Simulation summary

Q: What does PBEsol ΔSCF on r2SCAN+rVV10 geometries give for a surface O atom (bonded to Si, and to Al of the adsorbate; accepting an H bond from O; 0.2 Å below the adsorbate-free surface's top heavy atom) beside the adsorbed product of the step O-H* + AlMe3 → O-AlMe2* + CH4 on α-quartz SiO2(0001) with 9.7 geminal silanols per nm² (coverage 0.70 per nm²) (remark: its lab check passed, but had no case like this; the product may have lower forms)?
A: The binding energy Eb of the oxygen 1s level with respect to the vacuum level of the surface without adsorbates (calibrated to one measured line) is 536.78 eV and the O 1s core-level shift with respect to the substrate line is -1.20 eV.

Task: estimate the r2SCAN ΔSCF on r2SCAN+rVV10 geometries result for a surface O atom (bonded to H and Hf, and to Sn of the adsorbate; 0.1 Å below the adsorbate-free surface's top heavy atom; one of 2 alike) beside the adsorbed product of the step O-H* + Sn(NMe2)4 → O-Sn(NMe2)3* + HNMe2 on hydroxylated monoclinic HfO2(-111) slab carrying 2.3 terminal OH groups, 2.3 bridging OH groups and 2.3 H2O molecules per square nanometer of surface (adsorbate coverage of 0.76 per nm²) (remark: its lab check passed, but had no case like this; the product may have lower forms).
Answer: binding energy Eb of the oxygen 1s level with respect to the vacuum level of the surface without adsorbates (calibrated to one measured line) 536.37 eV, O 1s core-level shift with respect to the substrate line 1.64 eV, O 1s BE shift from the substrate line (initial-state part only) 0.74 eV and screening component of the substrate-referenced oxygen 1s binding-energy shift 0.90 eV

Task: estimate the r2SCAN ΔSCF on r2SCAN+rVV10 geometries result for an O atom (in C4H10AlO3; bonded to O and C; accepting an H bond from O) of the adsorbed product of the step O-AlEt2* + O3 → O-AlEt(CH2CH2-OOOH)* (earlier: AlEt3 monomer binds at O-H and loses Et as C2H6) on hydroxylated α-Al2O3 (0001) facet with bridge-bonded OH at a surface concentration of 15.3/nm² (adsorbate coverage of 0.73 per nm²) (remark: its lab check passed, but had no case like this; the product may have lower forms; less sure, as electrons probably drifted into a level that the hole pulls down).
Answer: binding energy Eb of the oxygen 1s level with respect to the vacuum level of the surface without adsorbates (calibrated to one measured line) 537.97 eV, O 1s core-level shift with respect to the substrate line 3.73 eV and screening component of the substrate-referenced oxygen 1s binding-energy shift 0.06 eV

Task: estimate the HSE06 ΔSCF on r2SCAN+rVV10 geometries result for a surface O atom (bonded to Mo of the adsorbate; 0.6 Å above the adsorbate-free surface's top heavy atom) beside intact adsorbed MoF6 on hydroxylated wz-ZnO(0001) (5.6 μ-OH nm⁻²) (adsorbate coverage of 0.92 per nm²) (remark: its lab check passed, but had no case like this; the slab has an unscreened polarization field; partly dissociated, with a bond stretched by over 18%; the slab's own field lowers the top's lines by roughly 0.2 eV against the substrate's; a bond of the surface opens; less sure, as electrons probably drifted into a level that the hole pulls down).
Answer: binding energy Eb of the oxygen 1s level with respect to the vacuum level of the surface without adsorbates (calibrated to one measured line) 534.55 eV and O 1s core-level shift with respect to the substrate line 1.44 eV

Q: What does HSE06 ΔSCF on r2SCAN+rVV10 geometries give for an O atom (in ClMoO2; bonded to Mo, and to Zr of the surface; O-Mo 1.78 Å, O-surface Zr 2.14 Å) of reacted MoO2Cl2 (split into ClMoO2 (on O and Zr) and Cl (on Zr)) on bare monoclinic ZrO2(001) (coverage 0.93 per nm²) (remark: its lab check passed, but had no case like this; the surface is metastable, as it has a lower form; other products may be lower)?
A: The binding energy Eb of the oxygen 1s level with respect to the vacuum level of the surface without adsorbates (calibrated to one measured line) is 536.79 eV and the O 1s core-level shift with respect to the substrate line is 1.11 eV.